DFT results

| crystal | case | theory | remark | lower bound on log10 of the TiN(100):SiO2 uptake-rate ratio at 150 °C | lower bound on log10 of the TiN(100):SiO2 uptake-rate ratio at 250 °C | lower bound on log10 of the TiN(100):SiO2 uptake-rate ratio at 350 °C | upper-bound log10 uptake-rate ratio TiN(100)/SiO2 at 150 °C | upper-bound log10 uptake-rate ratio TiN(100)/SiO2 at 250 °C | upper-bound log10 uptake-rate ratio TiN(100)/SiO2 at 350 °C |
|---|---|---|---|---|---|---|---|---|---|
| adsorbate-free TiN(100) paired with non-crystalline SiO2 bearing 4.1 OH per square nanometre | initial uptake of tricarbonyl(trimethylenemethane)ruthenium after the inhibitor N,N-dimethylaniline (100 Pa; a layer with a one-molecule gap in each cell wherever it stays), precursor at 10 Pa | transition-state theory on optB88-vdW//r2SCAN+rVV10 (no better than guessing on published processes) | r2SCAN+rVV10 missed its lab check on sticking probabilities; first steps on ideal surfaces, not a film's selectivity; one patch of a glass that a learned potential made; the limits are for a further step that takes 1 s or no time; the reference surface relaxed to a lower form; the slab has a lower form; this approach missed its lab check on selectivity | 2.8 | -0.2 | -2.0 | 4.6 | 6.3 | 7.2 |